A phosphorus atom occupying a selenium lattice site (5-fold site) in BaSe3 [Cmcm] (1 in every 24 substituted) was studied in r²SCAN+D3(BJ)-ATM (remark: doubtful: it includes the strain energy of another functional's geometry), where its substitution energy equals 1.67 eV.

Within DFT (LDA), NbCr6Sn3Ge3 [P3m1] is found to have a density of states within about 0.4 eV of the Fermi level of 1.155 states/eV per atom.